DFT results

[HSE12] CoPdSi4 in R-3m, neutral Pd vacancy, 24-atom cell: electronic DOS in a window of about ±0.4 eV centered on the Fermi energy = 0.171 states/eV per atom
[r2SCAN meta-GGA] Co-Pd compound Co5Pd in P4/mmm, tetragonal, (110) surface plane, 3.6 Å film: electronic DOS in a window of about ±0.2 eV centered on the Fermi energy = 0.868 states/eV per atom, near-EF spin polarization = -71.68 %, maximum local spin moment = 2.023 μ_B
[DFT-LDA] Cs2MgCl4 (cesium magnesium chloride) in I4/mmm, tetragonal, (100) surface plane, 5.1 Å film: surface energy σ = 0.28 J m-2
[DFT (PBEsol)] Fe4Co4Ni5 in I4/m: calculated band-gap energy = 0.00 eV
[vdW-DF2] H2 S3 Se1 V2 in Pm, monoclinic: harmonic mean of the directional hole effective masses = 1.643 m_e, median energy of optical transitions = 3.074 eV, ΔH_mix relative to VSe2H (R3m) and VS2H (R3m) = -1.36 meV atom⁻¹
[r2SCAN+SOC] AuCu5 in P-62m, (10-10) surface, 11.7 Å film: electronic DOS in a window of about ±0.2 eV centered on the Fermi energy = 0.277 states/eV per atom
[DFT-LDA] 3R-GaSe, substitutional Zn on the Se site (Zn_Se) (site 2 of 2), 1 in 14 (remark: doubtful: the moment doesn't fit the electron count, so bands are partly filled on this k-mesh): total spin magnetic moment of the cell = 1.826 μ_B, maximum local spin moment = 0.206 μ_B
[HSE06 hybrid DFT] Cu4 Ge1 La2 P2 Sb1 in I212121, orthorhombic: calculated band-gap energy = 0.00 eV
[PET-OMat-S (machine-learned potential)] As7 Ca2 Ir8 La2 P1 in I4mm, tetragonal: heat of formation = -0.65 eV/atom
[MACE-MPA-0 (machine-learned potential)] As1 Ba2 Hg1 P1 in Cmc21, orthorhombic: arithmetic mean of the Voigt and Reuss shear moduli = 17.62 GPa, VRH Young's modulus = 45.31 GPa, highest Gamma-point phonon wavenumber of the calculated cell = 214.8 cm⁻¹, ΔH_mix relative to Ba2HgAs2 (Cmc21) and Ba2HgP2 (Cmc21) = -3.836 meV atom⁻¹, νH = 0.286, longitudinal acoustic velocity (polycrystalline average) = 3.141 km s⁻¹
[r2SCAN meta-GGA] Ta-V-Rh-Ni compound Ta3V3RhNi in R3, rhombohedral: heat of formation = -0.22 eV/atom
[r2SCAN meta-GGA] Y4ZnSe3 in I4/mmm, neutral Se vacancy (site 1 of 2), 32-atom cell: electronic DOS in a window of about ±0.4 eV centered on the Fermi energy = 0.499 states/eV per atom
[HSE06 hybrid DFT] Cr4AuGaC2 (chromium gold gallium carbide) in P-6m2, hexagonal, (11-20) surface plane, 5.7 Å film: electronic DOS in a window of about ±0.2 eV centered on the Fermi energy = 0.250 states/eV per atom, near-EF spin polarization = 6.36 %, maximum local spin moment = 2.808 μ_B
[MACE-MPA-0 (machine-learned potential)] Cs5AuBr4 (cesium gold bromide) in I4/mmm, tetragonal, (001) surface plane, 18.0 Å film: surface energy σ = 0.08 J m-2
[r2SCAN+D3(BJ)] In4Se3S in Imm2, neutral In interstitial, 32-atom cell (remark: doubtful: the cells may differ in a second way, such as a distortion that only some of them made, so their differences needn't come from the stated change): max. displacement of host atoms = 1.229 Å
[DFT (PBEsol)] CdHg2Zn2Te5 (cadmium mercury zinc telluride) in C2, monoclinic (remark: doubtful: the gap is so narrow that the bands may be inverted): effective mass of electrons = 0.02 m_e
[r2SCAN+SOC] Pt-In compound PtIn2 in Fm-3m, cubic, (311) surface plane, 5.8 Å film: calculated band-gap energy = 0.00 eV
[PET-OMat-S (machine-learned potential)] Cd3Al2GaAs3Se3 in Cm: atomic volume = 26.4 Å³/atom
[r2SCAN meta-GGA] At1 H4 N1 in P-43m, cubic: unit-cell parameter a = 4.437 Å
[r2SCAN meta-GGA] As2 In5 P3 in C2, monoclinic, substitutional Pb on the In site (Pb_In) (site 3 of 3), 1 in 20: unit-cell parameter a = 13.44 Å, b-axis length = 6.012 Å, c = 9.500 Å, mean dopant-site bond length (CN = 4) = 2.734 Å, relative change in volume per atom = 1.275 %
[DFT (PBEsol)] Ni-Pt compound NiPt in I41/amd, tetragonal, (001) surface plane, 7.6 Å film: electronic DOS in a window of about ±0.2 eV centered on the Fermi energy = 1.700 states/eV per atom, near-EF spin polarization = -42.22 %, maximum local spin moment = 0.772 μ_B, magnetocrystalline anisotropy energy (MAE, easy axis positive) = -1.618 meV atom⁻¹, E_MCA/A of the film (> 0 for easy axis) = -15.25 mJ/m², M_orb for the most magnetic atomic species = 0.023 μ_B
[MACE-MPA-0 (machine-learned potential)] (100)-oriented CaBe2Ge2-type CeNi2As2 surface, 6.3 Å film: surface energy σ = 0.95 J m-2
[HSE06 hybrid DFT] Sr3Mn2FeO9 in P3m1, Rb substituting for Sr (site 2 of 3), 1 in 9: electronic DOS in a window of about ±0.4 eV centered on the Fermi energy = 0.116 states/eV per atom, near-EF spin polarization = 37.78 %, total spin magnetic moment of the cell = 11 μ_B, maximum local spin moment = 3.296 μ_B
[DFT (PBEsol)] fergusonite GdNbO4, substitutional Ir on the Nb site (Ir_Nb), 1 in 4: unit-cell parameter a = 6.962 Å, b-axis length = 10.97 Å, c = 5.060 Å, mean dopant-site bond length (CN = 4) = 1.918 Å, relative change in volume per atom = -0.305 %